Ca3S2Te in P-3m1 / PBEsol / orientationally averaged effective hole mass (harmonic average): 0.421 mₑ / isotropic shear modulus μ (Hill approximation): 35.34 GPa / VRH Young's modulus: 86.79 GPa / C11: 97.07 GPa / C12: 27.56 GPa
MgSc2SeS2Te in P1 / PBEsol (remark: doubtful: two programs disagree under PBEsol) / orientationally averaged effective hole mass (harmonic average): 2.508 mₑ
CaCdSn2O6 in Imm2 / PBEsol (remark: doubtful) / orientationally averaged effective hole mass (harmonic average): 1.976 mₑ
Al2AsSb in P3m1 / TASK / orientationally averaged effective hole mass (harmonic average): 0.294 mₑ
CaBi2ZrO6 in R3 / v2-sregTM (remark: doubtful) / orientationally averaged effective hole mass (harmonic average): 3.109 mₑ
RbMgSbBr6 in P312 / PBEsol (remark: doubtful) / orientationally averaged effective hole mass (harmonic average): 7.182 mₑ
InAl3AsSb3 in R3m / MS0 / orientationally averaged effective hole mass (harmonic average): 0.168 mₑ
In3Al2P5 in I-4m2 / rVV10 / orientationally averaged effective hole mass (harmonic average): 0.205 mₑ
KPH2 in Imm2 / PBEsol / orientationally averaged effective hole mass (harmonic average): 0.623 mₑ
H2InI2Br3 in P1 / r²SCAN+D4 (remark: doubtful) / orientationally averaged effective hole mass (harmonic average): 1.370 mₑ
Cd6S5Se in C222 / PBEsol / orientationally averaged effective hole mass (harmonic average): 0.247 mₑ / isotropic shear modulus μ (Hill approximation): 17.20 GPa / VRH Young's modulus: 47.09 GPa / polycrystalline Poisson's ratio ν (Hill average): 0.368 / polycrystalline longitudinal sound velocity: 4.061 km/s
Ba2PbSrO4 in P4/mmm / HSE03 / orientationally averaged effective hole mass (harmonic average): 0.214 mₑ
In2Ga4P3As3 in P3m1 / r2SCAN / orientationally averaged effective hole mass (harmonic average): 0.195 mₑ
MgGa2HfO6 in R3 / LDA (remark: doubtful) / orientationally averaged effective hole mass (harmonic average): 2.249 mₑ
ordered Cd0.2Mg0.8Se0.8Te0.2 in Imm2 / r2SCAN / orientationally averaged effective hole mass (harmonic average): 0.623 mₑ
KInO2 in P63/mmc / LDA (remark: doubtful) / orientationally averaged effective hole mass (harmonic average): 1.671 mₑ
Ag2ZnBr4 in I-4 / r2SCAN / orientationally averaged effective hole mass (harmonic average): 1.284 mₑ
Pb4Zr3O10 in I4/mmm / PBEsol / orientationally averaged effective hole mass (harmonic average): 0.579 mₑ
CsHgInF6 in P312 / r2SCAN (remark: doubtful) / orientationally averaged effective hole mass (harmonic average): 7.819 mₑ
KCdSbBr5Cl in P1 / SCAN+rVV10 (remark: doubtful) / orientationally averaged effective hole mass (harmonic average): 3.281 mₑ
LiScI4 in P2/m / LDA (remark: doubtful) / orientationally averaged effective hole mass (harmonic average): 0.610 mₑ
CaGa2O4 in Fd-3m / r²SCAN+rVV10 / orientationally averaged effective hole mass (harmonic average): 3.445 mₑ
CaSnSi2O7 in C2 / r2SCAN (remark: doubtful) / orientationally averaged effective hole mass (harmonic average): 2.799 mₑ
NaLuTe2 in P-3m1 / BEEF-vdW / orientationally averaged effective hole mass (harmonic average): 0.307 mₑ / isotropic shear modulus μ (Hill approximation): 19.27 GPa / VRH Young's modulus: 47.83 GPa / C11: 63.76 GPa / C12: 21.49 GPa
K2ThBr6 in P-31m / rVV10 (remark: doubtful) / orientationally averaged effective hole mass (harmonic average): 1.229 mₑ
AuAlS2 in P2/c / N12 / orientationally averaged effective hole mass (harmonic average): 0.381 mₑ / isotropic shear modulus μ (Hill approximation): 38.01 GPa / VRH Young's modulus: 99.44 GPa / polycrystalline Poisson's ratio ν (Hill average): 0.308 / polycrystalline longitudinal sound velocity: 4.558 km/s
Bi2S2Se in Immm / TASK / orientationally averaged effective hole mass (harmonic average): 0.274 mₑ
LiK2BiBr6 in R3 / WC (remark: doubtful) / orientationally averaged effective hole mass (harmonic average): 2.391 mₑ
TaRuAs in F-43m / r2SCAN / orientationally averaged effective hole mass (harmonic average): 0.618 mₑ
Pb2AlTaO6 in Fm-3m / PBEsol / orientationally averaged effective hole mass (harmonic average): 0.430 mₑ / isotropic shear modulus μ (Hill approximation): 97.76 GPa / VRH Young's modulus: 250.1 GPa / C11: 297.8 GPa / C12: 133.9 GPa
Li2CuAsS4 in I-42m / r2SCAN / orientationally averaged effective hole mass (harmonic average): 1.197 mₑ
Na4BaSb2 in R-3m / PBEsol / orientationally averaged effective hole mass (harmonic average): 0.481 mₑ / isotropic shear modulus μ (Hill approximation): 15.55 GPa / VRH Young's modulus: 38.42 GPa / C11: 53.23 GPa / C12: 14.92 GPa